crystal, space group, experiment, functional, result
rubidium tin fluoride (RbSnF3), "Pmmn, orthorhombic", -, HSE, calculated minimum direct band gap 4.72 eV
ThCdAsN, "P4/nmm, tetragonal", -, HSE, calculated minimum direct band gap 1.44 eV; mass density 8.81 g/cm^3; formation energy with respect to competing phases -69 meV atom⁻¹
sodium barium phosphide (NaBaP), "P-62m, hexagonal", -, HSE, calculated minimum direct band gap 1.55 eV; mass density 3.74 g/cm^3; formation energy with respect to competing phases -76 meV atom⁻¹
Bi3TeI, "R3m, rhombohedral", -, r²SCAN+rVV10, calculated minimum direct band gap 0.06 eV
RbAsF4, "C2/c, monoclinic", -, HSE, calculated minimum direct band gap 4.55 eV
lithium thallium hafnium telluride (LiTlHfTe3), "Cmcm, orthorhombic", -, r²SCAN, calculated minimum direct band gap 0.85 eV
NaBBr4, "I41/a, tetragonal", -, r²SCAN+rVV10, calculated minimum direct band gap 4.33 eV
potassium tin telluride (K2SnTe3), "Cmc21, orthorhombic", -, r²SCAN+rVV10, calculated minimum direct band gap 0.30 eV
PdIBr, P21/c, -, HSE, calculated minimum direct band gap 1.61 eV
ferroelectric LiTaO3, R3c, "smallest direct gap 4.9 eV (298 K), density 7.4564 g/cm³ (single crystal)", PBE0, calculated minimum direct band gap 6.21 eV; mass density 7.46 g/cm^3
lithium magnesium zinc phosphide (LiMg2Zn2P3), "Cm, monoclinic", -, r²SCAN, calculated minimum direct band gap 1.68 eV
sodium lithium oxide (Na7LiO4), "P-43m, cubic", -, r²SCAN, calculated minimum direct band gap 2.84 eV
normal spinel MgGa2O4, -, "density 5.298 g/cm³ (spinel, X-ray density)", HSE, calculated minimum direct band gap 5.15 eV; mass density 5.22 g/cm^3; formation energy with respect to competing phases 17 meV atom⁻¹
zirconium titanium oxide (ZrTi2O6), "P-31m, trigonal", -, HSE, calculated minimum direct band gap 4.51 eV
Te3O5F2, "P21, monoclinic", -, HSE, calculated minimum direct band gap 4.38 eV; calculated band gap with SOC 4.06 eV
rubidium chromium selenide (Rb2CrSe2), "Ibam, orthorhombic", -, HSE, calculated minimum direct band gap 2.15 eV
rubidium bismuth rhenium oxide (Rb2BiReO6), "R3m, rhombohedral", -, HSE, calculated minimum direct band gap 3.84 eV
strontium zinc nitride (Sr2ZnN2), "I4/mmm, tetragonal", -, r²SCAN, calculated minimum direct band gap 1.14 eV
LuCuTeSe, "P3m1, trigonal", -, HSE, calculated minimum direct band gap 1.56 eV
Ge2Te3I4, "P-3m1, trigonal", -, HSE, calculated minimum direct band gap 1.30 eV
gold gallium chloride (AuGaCl4), "Cmcm, orthorhombic", -, HSE, calculated minimum direct band gap 3.90 eV
thallium silver telluride (TlAgTe), "Pnma, orthorhombic", -, r²SCAN, calculated minimum direct band gap 0.98 eV
lithium copper iodide (Li5CuI6), "P31m, trigonal", -, HSE, calculated minimum direct band gap 4.54 eV
KBeAs, C2/m, -, HSE, calculated minimum direct band gap 2.18 eV; mass density 2.76 g/cm^3; formation energy with respect to competing phases -92 meV atom⁻¹
HgICl, "Cmcm, orthorhombic", -, r²SCAN+D4, calculated minimum direct band gap 1.89 eV
thallium oxide (Tl2O), "P-3m1, trigonal", -, HSE, calculated minimum direct band gap 1.22 eV
KOCN, "R3m, rhombohedral", -, B3LYP, calculated minimum direct band gap 6.22 eV; mass density 1.63 g/cm^3
Ba2ZnAs2, Ibam, -, HSE, calculated minimum direct band gap 1.32 eV
beryllium thorium selenide (Be2ThSe4), "Cccm, orthorhombic", -, HSE, calculated minimum direct band gap 1.92 eV
PdBrF, P21, -, HSE, calculated minimum direct band gap 2.33 eV
Cs6PtO2, P-31m, -, HSE, calculated minimum direct band gap 2.20 eV
Li4ScH3O2, "R-3m, rhombohedral", -, r²SCAN+rVV10, calculated minimum direct band gap 3.22 eV